| Compound | Space group | Case | Theory | Remark | Force constant k of the H–In stretch (2 nearest In atoms) [eV/Å²] | H–In stretching force constant for the 3rd nearest In atom [eV/Å²] | Spring constant along the line from hydrogen to the 4th closest indium atom [eV/Å²] | Radial force constant of the shortest H–P pair [eV/Å²] | k_stretch(H–P) for the 2nd–5th closest P atoms to H [eV/Å²] | Spring constant along the line from hydrogen to the 6th closest phosphorus atom [eV/Å²] |
|---|---|---|---|---|---|---|---|---|---|---|
| cubic InP | F-43m | H at an interstitial site, q = -1 | r2SCAN | rough, as an atom is too loosely held to be harmonic | 0.0 | -0.8 | -0.7 | 1.3 | 1.1 | 0.7 |